formula; space group; system; theory; result
Fe₃CoPdPt; P2/m; 2 + 2 superlattice; PBEsol; ΔE_f -0.05 eV/atom
Ag₂AlGaS₄; P3m1; 3 + 3 superlattice; PET-OMat-S (machine-learned potential); atomic volume 19.1 Å^3/atom
CaIrO₃ (calcium iridate); Cmcm; -; HSE06; "near-Fermi-level density of states (DOS, window half-width ≈ 0.4 eV) 0.129 states/eV per atom; maximum local spin moment 0.552 μ_B"
SmSc₂Pd₃; P4/mmm; -; MACE-MPA-0 (machine-learned potential); "C44 26.83 GPa; highest Γ-point phonon frequency of the simulation cell 197.2 cm^-1; ν_VRH 0.355; longitudinal acoustic velocity (polycrystalline average) 3.995 km s⁻¹; isotropic aggregate V_S 1.893 km s⁻¹; θ_D from the mean sound velocity 235.0 K"
Li₂MnBr₄; Cmmm; -; r2SCAN; calculated band gap E_g 2.87 eV
ErIrSi₃; I4mm; -; BEEF-vdW; net magnetization 0.49 μB per atom
PbAt₂; -; 2D form, two layers, turned 180°, At over Pb; HSE06; calculated band gap E_g 2.48 eV
ScSe₂; P4/nmm; -; MS0; near-Fermi-level density of states (DOS, window half-width ≈ 0.4 eV) 0.166 states/eV per atom